DFT results

formula; space group; theory; colour CIELAB (L*); colour CIELAB (a*); colour CIELAB (b*); colour CIELAB (C*)
Ti2Zn3Ga3; Pmmm; r2SCAN meta-GGA; 77; -3; 3; 5
Ni5AgZn6; Cmmm; r2SCAN meta-GGA; 78; 0.00; 13; 13
Chevrel-phase Mo3Se4; -; r2SCAN meta-GGA; 69; 3; 2; 4
Li2BaZn2Si2; R-3m; r2SCAN meta-GGA; 65; 3; -6; 7
Ag5Au2Bi; Immm; r2SCAN meta-GGA; 89; -1; 4; 4
WMo3Te2Se2S4; P3m1; r2SCAN+rVV10; 70; -1; -4; 4
Nb2Rh9Ga; P4/mmm; r2SCAN meta-GGA; 83; 3; -4; 5
HfPt5Ge; P4/mmm; r2SCAN meta-GGA; 81; 2; -4; 4